| compound | space group | system | method | remark | result |
|---|---|---|---|---|---|
| HfZrO₄ | Pc, No. 7 | Ta replacing Hf (Ta(Hf)), polar orthorhombic phase, Hf and Zr in alternate (001) planes, charge -1, spin 1, about C1 symmetry, nucleus: O with 1 Hf at 2.09 Å, 1 Zr at 2.10 Å and 1 Ta at 2.11 Å, 2.11 Å from the atom with the most spin | DD-PBE0 on HSE06 geometries | - | ¹⁷O isotropic hyperfine coupling constant 3.73 MHz; uniaxial hyperfine constant b of the oxygen-17 nucleus (A∥ = a + 2b) 1.00 MHz; ¹⁷O C_Q 1.94 MHz; Voronoi spin population of the atom 0.062 electrons |
| monoclinic ZrO2 | P21/c | F on O's site next to Ga on Zr's site, charge -1, spin 1/2, on the O site with 3 Zr at a mean 2.09 Å, about C1 symmetry, nucleus: O with 3 Zr at 2.08 to 2.18 Å, 2.48 Å from the atom with the most spin | DD-PBE0 on HSE06 geometries | this charge is never the stable one | ¹⁷O isotropic hyperfine coupling constant -37.7 MHz; uniaxial hyperfine constant b of the oxygen-17 nucleus (A∥ = a + 2b) -3.12 MHz; ¹⁷O C_Q 0.24 MHz; Voronoi spin population of the atom 0.040 electrons |
| rutile GeO₂ | P4₂/mnm, No. 136 | Ir replacing Ge (Ir(Ge)), charge +1, spin 1, about D2h symmetry, nucleus: O with 3 Ge at 1.88 to 1.90 Å, 3.92 Å from the atom with the most spin, mean of 8 alike | DD-PBE0 on HSE06 geometries | - | ¹⁷O isotropic hyperfine coupling constant -0.89 MHz; uniaxial hyperfine constant b of the oxygen-17 nucleus (A∥ = a + 2b) -0.60 MHz; ¹⁷O C_Q 7.98 MHz; Voronoi spin population of the atom 0.005 electrons |
| α-Al₂O₃ | - | Ca replacing Al paired with Cu in an interstitial position (Ca(Al)–Cuᵢ), charge -1, spin 1/2, about C3 symmetry, nucleus: O with 4 Al at 1.85 to 1.99 Å, 3.45 Å from the atom with the most spin, mean of 3 alike | HSE06 | this charge is never the stable one | ¹⁷O isotropic hyperfine coupling constant -6.06 MHz; uniaxial hyperfine constant b of the oxygen-17 nucleus (A∥ = a + 2b) -0.44 MHz; ¹⁷O C_Q 2.62 MHz; quadrupole asymmetry parameter 0.42; Voronoi spin population of the atom 0.004 electrons; s contribution to the site's PAW-sphere spin magnetisation 0.001 electrons |
| monoclinic HfO₂ | - | Lu replacing Hf paired with Lu replacing Hf (Lu(Hf)–Lu(Hf)), charge -1, spin 1/2, about C1 symmetry, nucleus: O with 1 Hf at 2.10 Å and 2 Lu at 2.23 to 2.30 Å, with the most spin | r2SCAN on HSE06 geometries | this charge is never the stable one; in a test radical the isotropic part was over 25% off the all-electron value | ¹⁷O isotropic hyperfine coupling constant -81.0 MHz; uniaxial hyperfine constant b of the oxygen-17 nucleus (A∥ = a + 2b) -104 MHz |
| α-quartz SiO₂ | - | B replacing Si paired with Na in an interstitial position (B(Si)–Naᵢ), charge +1, spin 1/2, about C1 symmetry, nucleus: O with 1 Si at 1.67 Å and 1 Na at 2.26 Å, with the most spin | DD-PBE0 on HSE06 geometries | not fully relaxed | ¹⁷O isotropic hyperfine coupling constant -54.1 MHz; uniaxial hyperfine constant b of the oxygen-17 nucleus (A∥ = a + 2b) -137 MHz; ¹⁷O C_Q -15.9 MHz; Voronoi spin population of the atom 0.941 electrons |
| β-Ga2O3 | C2/m | Fe on Ga's site next to Hf on Ga's site, charge +1, spin 5/2, on the Ga site with 6 O at a mean 2.00 Å and the Ga site with 6 O at a mean 2.00 Å, about C1 symmetry, nucleus: O with 1 Ga at 1.85 Å, 1 Fe at 2.01 Å and 1 Hf at 2.01 Å, 2.01 Å from the atom with the most spin | PBEsol on HSE06 geometries | - | ¹⁷O isotropic hyperfine coupling constant -12.1 MHz; uniaxial hyperfine constant b of the oxygen-17 nucleus (A∥ = a + 2b) -1.90 MHz; ¹⁷O C_Q -3.62 MHz; Voronoi spin population of the atom 0.131 electrons |
| rutile SnO2 | P42/mnm | Al on Sn's site next to In on Sn's site, charge -1, spin 1/2, about Cs symmetry, nucleus: O with 1 Al at 2.06 Å, 1 Sn at 2.18 Å and 1 In at 2.31 Å, with the most spin | PBEsol on HSE06 geometries | - | ¹⁷O isotropic hyperfine coupling constant -21.6 MHz; uniaxial hyperfine constant b of the oxygen-17 nucleus (A∥ = a + 2b) -80.3 MHz; ¹⁷O C_Q -5.72 MHz; Voronoi spin population of the atom 0.560 electrons |
| zircon-type HfSiO₄ | - | Sn replacing Hf (Sn(Hf)), charge +1, spin 1/2, about C1 symmetry, nucleus: O with 1 Si at 1.66 Å and 2 Hf at 2.20 to 2.27 Å, 2.35 Å from the atom with the most spin | r2SCAN on HSE06 geometries | in a test radical the isotropic part was over 25% off the all-electron value | ¹⁷O isotropic hyperfine coupling constant -56.4 MHz; uniaxial hyperfine constant b of the oxygen-17 nucleus (A∥ = a + 2b) -50.9 MHz |
| B1 MgO | - | F replacing O paired with Ti replacing Mg (F(O)–Ti(Mg)), charge +1, spin 1, about C4v symmetry, nucleus: O with 6 Mg at 2.09 to 2.11 Å, 4.69 Å from the atom with the most spin, mean of 4 alike | DD-PBE0 on HSE06 geometries | - | ¹⁷O isotropic hyperfine coupling constant -0.23 MHz; uniaxial hyperfine constant b of the oxygen-17 nucleus (A∥ = a + 2b) -0.12 MHz; ¹⁷O C_Q 0.12 MHz; Voronoi spin population of the atom 0.001 electrons |
| cubic Y2O3 | Ia-3 | Hf on Y's site next to interstitial H, charge +1, spin 1/2, on the Y site with 6 O at a mean 2.28 Å, about C1 symmetry, nucleus: O with 4 Y at 2.24 to 2.33 Å and 1 H at 2.52 Å, 2.52 Å from the atom with the most spin | HSE06 | this charge is never the stable one | ¹⁷O isotropic hyperfine coupling constant -13.2 MHz; uniaxial hyperfine constant b of the oxygen-17 nucleus (A∥ = a + 2b) -8.76 MHz; ¹⁷O C_Q -1.07 MHz; quadrupole asymmetry parameter 0.44; Voronoi spin population of the atom 0.049 electrons; s contribution to the site's PAW-sphere spin magnetisation 0.002 electrons |
| rutile TiO₂ | - | F replacing O paired with F replacing O (F(O)–F(O)), charge +1, spin 1/2, about C1 symmetry, nucleus: O with 3 Ti at 1.88 to 2.03 Å, 2.03 Å from the atom with the most spin | PBEsol on HSE06 geometries | this charge is never the stable one | ¹⁷O isotropic hyperfine coupling constant 3.84 MHz; uniaxial hyperfine constant b of the oxygen-17 nucleus (A∥ = a + 2b) -1.74 MHz; Voronoi spin population of the atom 0.010 electrons |